bare W(110), reaction Hf(NMe2)4 → Hf(NMe2)3* + NMe2* (Hf(NMe2)4 = tetrakis(dimethylamido)hafnium) at a full inhibitor layer of 1,3-diisopropylimidazol-2-ylidene (bound by IiPr → C9H15N2* + ½ H2; 1.3 per nm²), 1.48 nm² cell
functional: r2SCAN+rVV10
remark: not checked against measurements
reaction energy to the adsorbed products, relative to the separated reactants: -1.14 eV

bare Mo(110), reaction Mo(NMe2)4 → Mo(NMe2)3* + NMe2* (Mo(NMe2)4 = tetrakis(dimethylamido)molybdenum) at a full inhibitor layer of acetylacetone (enol) (bound by Hacac → C5H7O2* + ½ H2; 3.3 per nm²), less one molecule per cell,, 1.54 nm² cell
functional: r2SCAN+rVV10
remark: not checked against measurements; a structure isn't fully relaxed; from a constrained structure, not a true saddle
E<sub>TS</sub> relative to the separated reactants: 0.76 eV
activation barrier from the adsorbed state: 1.68 eV
change in transition-state energy on inhibition, inhibited minus uninhibited, most favourable site on each surface: 5.03 eV

N substituting for O in amorphous Al<sub>2</sub>O<sub>3</sub> sandwiched between Pt(111) electrodes, 1.1 Å from the electrode's outer plane at interface 1, at a site bonded to 2 Al + 1 Pt, 9.9×10¹³ per cm²
functional: r²SCAN
remark: one site in one model; the defect moves or rebonds away from this site; includes a wider rearrangement of the stack; another form of the defect shifts it differently; only its sign was checked against measurements
change in n-type Schottky barrier height, ΔSBH_n (positive with rising EWF): 0.01 eV

β-Si<sub>3</sub>N<sub>4</sub>(0001) with 6.0 NH<sub>2</sub>/nm² and 6.0 NH/nm², band of the C-C stretch of CH bonded to two C and Hf (mixed with the bend of CH bonded to two C and Hf; C-C stretch of CH3 bonded to C; the 3rd highest in wavenumber of 3 such; one mode per cell) at the reacting site after the step N-H* + Hf(MeCp)2Me(OMe) → N-Hf(MeCp)2(OMe)* + CH4, 1.5 nm² cell
functional: GGA-PBEsol
remark: not checked against measurements; the product may have lower forms; rough, from few k-points
absolute IR intensity A per cell (E ∥ surface, both directions summed): 0.5 km/mol

SrAu3Ge [P4/nmm], r2SCAN structure
functional: GGA-PBEsol
v<sub>F</sub> (Fermi-surface average): 7.78 ×10⁵ m/s

cristobalite-like GeSe<sub>2</sub> [I-42d], substitutional Mo impurity at the Ge site (Mo<sub>Ge</sub>)
functional: r2SCAN+rVV10
remark: the spin is unsure
number of unpaired electrons (q = +2): 0.0
number of unpaired electrons (q = +1): 1
number of unpaired electrons (q = -1): 1
Mo site-projected magnetic moment inside the PAW augmentation sphere, defect charge +1: 0.79 Bohr magnetons
Mo site-projected magnetic moment inside the PAW augmentation sphere, defect charge -1: 0.81 Bohr magnetons

HfF<sub>4</sub> surface with (100) orientation, top Hf atom (originally bonded to 6 F) carrying 1 PEt3, 1.52 nm² cell
functional: r2SCAN+rVV10
Hf Bader charge: 2.81 e
total ligand charge from Bader analysis: 0.29 e
outward displacement Δz of the hafnium atom: 0.08 Å
d<sub>min</sub>(Hf–surface): 2.06 Å
CN of Hf to the surface (remaining bonds, excluding ligands): 5

water-induced Zr–O bond scission in aqueous Zr(OH)<sub>2</sub>F-OZr(OH)<sub>3</sub> (a molecular model of ZrO<sub>2</sub>), 3 further explicit waters, in pure water, hydrolysis
functional: ωB97M-V/SMD//B3LYP-D4
remark: this method missed its lab check; the metal has fewer neighbors than in many solids, so may react far more easily than its film; the metal may hold too few waters; ωB97M-V's barriers on metals are below measured ones; forms with a further bridge, which can be much lower, were left out
largest free energy barrier at 25 °C measured from the reactants or any preceding minimum: 56.9 kJ/mol
log10 of the reaction rate per bond in 1/s from the Eyring equation for pure water at 25 °C: 2.8

decomposition of adsorbed CHCC to adsorbed CH and adsorbed C2 on Al/Ir-terminated IrAl(110)
functional: rev-vdW-DF2
C–C distance at the transition state (breaking bond): 1.99 Å
ν‡ (magnitude of the imaginary frequency, fixed slab): 469 cm⁻¹
transition-state net Bader charge of the adsorbate: -1.55 e
ZPE correction to the forward barrier: -0.05 eV

bare Ru(0001) vs. amorphous Si<sub>3</sub>N<sub>4</sub> (4.3 nm⁻² NH<sub>2</sub>, 4.3 nm⁻² NH), initial uptake of bis(2,4-dimethylpentadienyl)ruthenium after the inhibitor (dimethylamino)trimethylsilane (100 Pa; a full layer wherever it stays), precursor at 10 Pa
functional: transition-state theory on rev-vdW-DF2//r2SCAN+rVV10 (no better than guessing on published processes)
remark: this method missed its lab check on sticking probabilities; first steps on ideal surfaces, not a film's selectivity; one patch of a glass that a learned potential made; the slab has a lower form; this approach missed its lab check on selectivity; uptake on Ru(0001) may be too high
decadic logarithm of the uptake rate ratio r(Ru(0001))/r(Si<sub>3</sub>N<sub>4</sub>) at 150 °C: -2.6
decadic logarithm of the uptake rate ratio r(Ru(0001))/r(Si<sub>3</sub>N<sub>4</sub>) at 250 °C: -3.6
decadic logarithm of the uptake rate ratio r(Ru(0001))/r(Si<sub>3</sub>N<sub>4</sub>) at 350 °C: -3.5

polar orthorhombic (Pca21) Hf0.5Zr0.5O2 with Gd on 12.5% of the cation sites and Ta on 12.5% of the cation sites, stress-free, one quasi-random Hf12Zr12Gd4Ta4O64 cell
functional: HSE06
remark: not checked against measurements
unit-cell edge length a: 5.285 Å
b-axis lattice constant: 5.078 Å
lattice parameter c: 5.107 Å

baddeleyite-type HfO<sub>2</sub>, Al-H pair (Al<sub>Hf</sub>–H<sub>i</sub>), charge +1, spin 1/2, about C1 symmetry, nucleus: Hf with 7 O at 2.03 to 2.20 Å, 2.2 Å from the atom with the most spin
functional: r2SCAN on HSE06 geometries
remark: a lower, rearranged state exists
Voronoi atomic spin population ρ: -0.011 electrons

gaseous C3H6⁺, doublet, cation of: propene
functional: ωB97X-D3(BJ)
r<sub>min</sub>(C–H bond): 1.086 Å
largest carbon–hydrogen bond length: 1.105 Å
minimum bond length d<sub>min</sub>(C–C): 1.413 Å
greatest internuclear distance between two C atoms bonded to each other: 1.448 Å

hydroxylated tetragonal SrTiO3(001), SrO-ended, with 3.3 OH that bridge two Sr and 3.3 lattice OH per nm², band of the O-H stretch of hydrogen-bonded OH bonded to two Sr and Ti (4 modes per cell), 1.2 nm² cell
functional: GGA-PBEsol
remark: not checked against measurements; the real surface's full reconstruction is left out
IR intensity per cell from the dynamic dipole normal to the surface: 1100 km/mol

intermetallic Lu<sub>2</sub>NiSn<sub>6</sub> [Cmmm], r2SCAN structure, axes a < c < b
functional: r²SCAN
ballistic conductance per unit area across the (111) plane: 0.454 ×10¹⁵ S/m²

reaction Ru(C6H6)* + O* → Ru* + cyclo[CH(O)CHCHCHCHCH]* on Ru(10-11)
functional: harmonic transition-state theory on optB88-vdW//rev-vdW-DF2
remark: the same calculation in rev-vdW-DF2 missed its lab check on barriers; the saddle is only one stage's, and another may be higher; DFT didn't follow the whole path
log10 of the forward rate constant in site⁻¹ s⁻¹ at 200 °C and unit coverages: -10.0
log10 of the forward rate constant in site⁻¹ s⁻¹ at 300 °C and unit coverages: -5.9
log10 of the forward rate constant in site⁻¹ s⁻¹ at 400 °C and unit coverages: -3.0
log10 of the reverse rate coefficient in s⁻¹ per surface site at 300 °C, for unit coverages of the reacting species: 1.0

gas-phase abstraction Pt(CH3)2(cod) + H → Pt(CH2)(CH3)(cod) + H2, cod: 1,5-cyclooctadiene
functional: transition-state theory with Eckart tunneling on PW6B95-D3(BJ)//ωB97X-D3(BJ)
remark: not checked against measurements
log₁₀ of the rate coefficient in cm³ molecule⁻¹ s⁻¹ at 100 °C in the high-pressure limit: -12.6
log₁₀ of the rate coefficient in cm³ molecule⁻¹ s⁻¹ at 200 °C in the high-pressure limit: -12.3
log₁₀ of the rate coefficient in cm³ molecule⁻¹ s⁻¹ at 300 °C in the high-pressure limit: -12.0
log₁₀ of the rate coefficient in cm³ molecule⁻¹ s⁻¹ at 400 °C in the high-pressure limit: -11.8

niobium silicide (NbSi<sub>2</sub>) [P6<sub>2</sub>22], unsupported (0001) film with a thickness of 0.22 nm, made, 1 atomic layer
functional: RPBE on rescaled r2SCAN geometries
remark: not checked against measurements
formation energy per atom relative to the parent bulk crystal at 0 K: 1.778 eV per atom
energy relative to bulk, normalised to the nominal surface area (T = 0 K): 2.10 J/m^2

AlBr adsorbed on Al-terminated Al3Ti(110)
functional: detailed balance with unit sticking on rev-vdW-DF2
remark: this method missed its lab check on binding energies
log10 of the desorption rate constant in s⁻¹ at 200 °C: -5.8
log10 of the desorption rate constant in s⁻¹ at 300 °C: -2.1
log10 of the desorption rate constant in s⁻¹ at 400 °C: 0.5

alpha-Al<sub>2</sub>O<sub>3</sub> [R-3c], substitutional Hf impurity at the Al site (Hf<sub>Al</sub>)
functional: r2SCAN with HSE06 band edges
remark: such peaks were too low in GaN; this method missed its lab check on levels
peak photon energy emitted if hole capture by the 0 charge state is radiative: 5.71 eV

non-crystalline InGaZnO<sub>4</sub> formed by cooling at 270 kelvin per picosecond, O atom (bonded to 1 Ga and 3 Zn; 2.78 Å from the defect) at interstitial H (charge -1; as H on metal; nearest metals Zn at 1.6 Å, Zn at 1.8 Å, In at 2.7 Å, Zn at 3.2 Å and Zn at 3.6 Å)
functional: r²SCAN
remark: such values missed their lab check; a learned potential made the glass; the structure isn't a minimum in HSE06; usually not the lowest form at this charge
¹⁷O quadrupolar coupling constant C_Q: -1.53 MHz
quadrupolar asymmetry parameter η<sub>Q</sub>: 0.56

isolated neutral He–As atom pair, lowest electronic state found, positive if the As end is positive
functional: scalar-relativistic r2SCAN
dipole moment at a separation of 0.07 Å: -0.57 D
dipole moment at a separation of 0.1 Å: -0.44 D
dipole moment at a separation of 0.125 Å: -0.35 D
dipole moment at a separation of 0.15 Å: -0.34 D
dipole moment at a separation of 0.2 Å: -0.44 D
dipole moment at a separation of 0.25 Å: -0.57 D

H<sub>2</sub>O on 4H-polytype SiC(0001) whose top Si atoms each carry one OH, coverage 1.02 per nm², intact
functional: r2SCAN+rVV10
remark: an idealized termination
net QTAIM charge of the adsorbate: 0.02 e
E<sub>vac</sub>(after adsorption) − E<sub>vac</sub>(before adsorption): 0.23 eV

bare (010) surface of NiSi (space group Pnma, b < a and b < c), C atom (bonded to O, and to Ni of the surface) of intact adsorbed CO, coverage 0.89 per nm²
functional: r2SCAN on r2SCAN+rVV10 geometries
remark: the thin slab distorts; the surface is metastable, as it has a lower form
ground-state QTAIM charge of C: 0.97 e
Bader charge of C with the core hole (hole charge included): 0.31 e
screening electrons gained by the adsorbate with the core hole (Bader count, which overstates charge transfer): 1.06